Calculated properties

At the DFT (r2SCAN) level, Zn₃CdSe₄ [P4̄3m, No. 215] shows a modulus of rigidity of 25 GPa and a Young's modulus (Y) of 65 GPa.
At the VASP (PBE) level, NV⁻ in strained 3C-SiC (back-site Ge, ε = (+0.5, +0.5, 0)%) shows a spin-Hamiltonian parameter D of 1600 MHz, an E (ZFS) of 78.9 MHz and an a_iso(¹³C) at C1 of 49.3 MHz.
According to DFT (r2SCAN), ScCoRa₃O₆ [Pc, No. 7] has a mean atomic volume of 17.7 Å^3/atom.
At the r2SCAN+rVV10 level, NiSe₂ [Pnnm, No. 58] (remark: the magnetic order is undecided) shows a net spin moment of 0.14 Bohr magnetons per atom.
At the r2SCAN+rVV10 level, NiBaN [P4₂/mmc, No. 131] shows a formation energy of -0.56 eV per atom.
At the r2SCAN+rVV10 level, RaCuN [Cmcm] shows a crystallographic density D_x of 7.45 g cm⁻³, an energy relative to competing phases of 28 meV per atom and a cohesive energy (E_coh) of 3.90 eV per atom.
According to r2SCAN+rVV10, RbHS [P2₁/m, No. 11] has a formation energy of -0.92 eV per atom. In the lab, RbHS (R-3m) shows a formation enthalpy of -62.4 kcal/mol (298 K).
According to VASP (PBEsol with hybrid band edges), BAs, doped with 10^19.42 cm⁻³ Be, grown at 775 °C with anion share 0 and 10^−3 bar of hydrogen, annealed at 575 °C has a log₁₀ of the free-hole density n_h in cm⁻³ of 19.42, an acceptor depth of 0.0474 eV, a log10 of the compensating charge concentration in cm⁻³ of 12.01 and a dopant supersaturation of 0.231 eV.
At the HSE06 defect energies in mass-action equilibrium level, CuScO2, doped with 10^20.2 cm⁻³ Mg, grown at 500 °C with anion share 1 and copper share 0.5 and 10^−0.5 bar of hydrogen, annealed at 250 °C (remark: hydrogen from H2 or its compound with the anion, whichever gives it the lower chemical potential) shows a base-10 logarithm of the equilibrium solubility in cm⁻³ of 18.37 and a dopant supersaturation of 0.507 eV.
According to DFT (r2SCAN), NiZnSb [F-43m] has a crystallographic density D_x of 8.03 g cm⁻³, an energy relative to competing phases of -31 meV per atom, a cohesive energy (E_coh) of 3.13 eV per atom and a N(E_F) of 0.36 per eV per atom.
According to DFT (r2SCAN), Al₂Ga₂Ru₄Si [I4/mmm, No. 139] has a mean atomic volume of 13.2 Å^3/atom.
According to DFT (r2SCAN), BiPd₂Gd₅ [I4/mcm, No. 140] has a maximum magnetic moment on an individual atom of 7.39 Bohr magnetons, a magnetic polarization J of 2.13 T, a magnitude of the spin polarization at the Fermi level of 40 % and an energy gain of the FM state over the most stable alternative spin configuration of 22 meV per magnetic atom.
According to r2SCAN+rVV10, Na₅TeCl₃ [Cm, No. 8] has a computed minimum direct band gap of 1.20 eV.
According to r2SCAN+rVV10, Sr3Ir4Sn4 [I-43m] has a crystallographic density D_x of 9.48 g cm⁻³, an energy relative to competing phases of -25 meV per atom, a cohesive energy (E_coh) of 5.13 eV per atom and a N(E_F) of 0.69 per eV per atom.
At the GW (G0W0@r2SCAN) level, CaSrSeCl₂ [P3m1, No. 156] shows a computed band-gap energy of 5.72 eV.
At the r2SCAN+rVV10 level, ScK₃As₂ [Ibam, No. 72] shows a net spin moment of 0.00 Bohr magnetons per atom.